Task: estimate the LAK result for tetragonal Cd1 Pb1 Se2 (space group P4̄m2).
Answer: hole mass (harmonic mean over directions) 0.667 m_e

Q: What does MS2 give for AgIn2N (space group P4/mmm)?
A: The density of states at the Fermi level is 0.385 states/eV per atom and the mean Fermi velocity is 4.134 10⁵ m/s.

Q: What does DFT (PBEsol) give for cubic Cu2 Ni1 Pb1 (space group Fm3̄m)?
A: The volume is 14.2 Å³ per atom.

Q: What does DFT (PBEsol) give for Be3CdO4 (space group Pm) (+3% biaxial strain in the (001) plane, other dimensions held)?
A: The calculated band gap is 1.65 eV.